Simulation summary

Crystal  Symmetry  Method  Enthalpy of formation [eV/atom]
CdCu2Se2SiTe2  #42  r2SCAN+rVV10  -0.3
AsNiO3  #1  r2SCAN+U  -1.3
LaNb3O9  #5  r2SCAN  -3.1
O9P3RbZn  #155  r2SCAN  -2.3
Mg3Sn  P63/mmc  r2SCAN  -0.1
barium vanadium sulfide  #36  r2SCAN  -1.7
F11NaNiZr2  #12  r2SCAN+U  -3.6
B2BaSe4  #9  r2SCAN+rVV10  -0.9
cobalt chromate  #63  r2SCAN+U  -1.6
thallium hexachlorostannate  #225  r2SCAN+rVV10  -1.3
strontium trisulfide  #113  r2SCAN  -1.2
C2N4SrZn  #63  r2SCAN  -0.6